DFT results

* TaPd<sub>6</sub>Zn (No. 123), 6 GPa: HSE computed bandgap energy 0.00 eV
* Ta<sub>3</sub>V<sub>3</sub>In<sub>2</sub> (No. 107): HSE computed bandgap energy 0.00 eV
* C<sub>8</sub>H<sub>7</sub>NO<sub>2</sub> (No. 4): HSE06+D3 computed bandgap energy 3.52 eV
* Si3C2 (I-4m2): HSE computed bandgap energy 0.00 eV